Simulation summary

| formula | space group | functional | remark | mixing energy relative to TiVO4 and TiTaO4 in the P21/m structure [meV atom⁻¹] |
|---|---|---|---|---|
| O8TaTi2V | Pmm2, No. 25 | PBE | doubtful: it includes the strain energy of another functional's geometry | -46.54 |